First-principles data

Within PET-MAD-S 1.6 (machine-learned potential), copper(311) (8.5 Å thick layer) is found to have a specific surface energy of 1.86 J/m^2. When Cu (Fm-3m) is measured, the mean surface energy is 1.67 J/m² (solid-vapour, used for boundary data at 1065 C).

Within AM05, Al10As2Sb3P5 (space group Pm) is found to have an atomic volume of 23.4 Å³ per atom.

TiTaGe2Si2(100) (space group C2) (8.5 Å thick layer) was studied in r2SCAN, where its electron work function equals 4.36 eV.

Within LDA, O-site N (site 1 of 8) in silicon(IV) oxide (space group P1) (on 1 of 16 sublattice sites) is found to have a total spin moment ms of the cell of 1 Bohr magnetons and a largest atomic spin magnetic moment of 0.868 Bohr magnetons.